PuGa3 in P63/mmc, Zn substituting for Ga, 1 in 18 | PBEsol (remark: not the ground state) | substitution energy E_sub 0.54 eV
Al2N8Sn3Zn3 in #6, substitutional Ge impurity at the Sn site (GeSn) (site 1 of 3), site fraction 1/6 | HSE06 | substitution energy E_sub -1.04 eV
INaO6Pb2 in #14, substitutional P impurity at the O site (PO) (site 1 of 3), site fraction 1/24 | HSE06 | substitution energy E_sub 4.76 eV
4Hb-S2Ta, substitutional Na impurity at the Ta site (NaTa) (site 2 of 2), site fraction 1/12 | r2SCAN+SOC (remark: doubtful: it includes the strain energy of another functional's geometry) | substitution energy E_sub 3.25 eV